Computed values

- amorphous SiO2 with a free OH density of 1.4 nm⁻², etch step (*O)3Si(OH) + HCl(g) → (*O)3SiCl + H2O(g) (HCl replacing OH), Si site with initial Si-O bond lengths of 1.62, 1.64, 1.64 and 1.66 Å, cleavage of the 1.62 Å bond, 1.45 nm² surface cell: rev-vdW-DF2//r2SCAN+rVV10 (remark: r2SCAN+rVV10 missed its lab check on barriers; one patch of a glass that a learned potential made; one site of one small amorphous model; other bonds change too; the surface is metastable, as it has a lower form) activation barrier (from the adsorbed state) 1.12 eV, transition-state energy (relative to the separated reactants) 0.75 eV, reverse barrier (from the adsorbed products) 0.97 eV
- otherwise Cl-passivated Si(001)-2×1 surface with rebonded SB steps, reaction CH3* + H* → CH4(g) (recombinative desorption) at two neighbouring rebonded atoms at a step's foot (Si-CH3 and Si-H), 4.73 nm² slab cell: HSE06-D3(BJ)//r2SCAN+rVV10 (remark: r2SCAN+rVV10 missed its lab check on barriers; a state with two lone dangling bonds may have a lower, spin-polarized form) activation barrier 3.00 eV, reverse barrier (from the adsorbed products) 0.95 eV